Computed values

W_Ru substitutional defect in amorphous Ru50Ta50, mean of the per-site values / PBEsol on r²SCAN geometries (remark: not checked against measurements; a learned potential made the glass; only 2 sites gave a value) / substitutional formation energy referenced to bulk W and bulk Ru 0.77 eV
Pt_Al in Al3Ti(110) (Al termination, depth 4.0 Å), relaxed Pt position: off-site / BEEF-vdW on rescaled rev-vdW-DF2 geometries (remark: the same calculation in rev-vdW-DF2 missed its lab check on pure metals) / Pt_Al defect formation energy with chemical potentials from solid Pt and solid Al 0.10 eV
stepped Rh(211) slab with one C-for-Rh substitution in its topmost atomic plane, relaxed C position: off-site / r²SCAN+rVV10 on rescaled rev-vdW-DF2 geometries (remark: the same calculation in rev-vdW-DF2 missed its lab check on pure metals; the slab may have a lower magnetic state) / ΔE_sub for C replacing Rh, with μ(C) = E(CH4, gas) − 2 E(H2, gas) and μ(Rh) = E(solid Rh) per atom 1.48 eV / seg. energy (ref. like site at depth 4.5 Å, negative favors this site) -2.20 eV
In in place of one Co atom 0.7 Å below the Si-terminated CoSi2(111) surface, In relaxes off the site / rev-vdW-DF2 (remark: this method missed its lab check on pure metals; the thin clean slab is slightly more stable with its upper planes slid) / energy to replace one cobalt atom with indium, referred to gaseous InH3 less 3/2 H2 and to ferromagnetic solid cobalt -0.80 eV
Ru_Si in IrSi(011) (Si termination, depth 2.7 Å), crystal axes b, a, c in order of increasing length / rev-vdW-DF2 (remark: this method missed its lab check on pure metals; a whole plane shifted sideways, so it may depend on the slab's size) / Ru_Si defect formation energy with chemical potentials from solid Ru and solid Si 3.44 eV
(111) face of palladium with one ruthenium atom incorporated substitutionally in its first atomic layer / rev-vdW-DF2 (remark: this method missed its lab check on pure metals; magnetic, but relaxed without spin) / Ru_Pd defect formation energy with chemical potentials from solid Ru and solid Pd 0.96 eV / seg. energy (ref. like site at depth 4.5 Å, negative favors this site) 0.46 eV
substitutional Al at the Si site 2.1 Å below the Ru/Si-terminated CsCl-type RuSi(110) surface / BEEF-vdW on rescaled rev-vdW-DF2 geometries (remark: the same calculation in rev-vdW-DF2 missed its lab check on pure metals) / Al_Si defect formation energy with chemical potentials from solid Al and solid Si -0.38 eV / seg. energy (ref. like site at depth 4.2 Å, negative favors this site) 0.11 eV
Mo3Si(110) slab with one Zn atom substituted at the Mo site 2.4 Å below its Si-terminated surface / BEEF-vdW on rescaled rev-vdW-DF2 geometries (remark: the same calculation in rev-vdW-DF2 missed its lab check on pure metals) / Zn_Mo defect formation energy with chemical potentials from solid Zn and solid Mo 1.50 eV / seg. energy (ref. like site at depth 4.1 Å, negative favors this site) -0.20 eV